crystal  symmetry  system  theory  remark  computed band gap at 0% shear strain [eV]  computed band gap at 1.4% shear strain [eV]  computed band gap at 3.5% shear strain [eV]  computed band gap at 7% shear strain [eV]  computed band gap at 10.5% shear strain [eV]  computed band gap at 14% shear strain [eV]
silicon (Si)  #227  pure shear stress on the (111) plane in the [1-10] direction  r2SCAN  on a k-mesh that may miss the band edges  0.80  0.68  0.48  0.15  0.00  0.00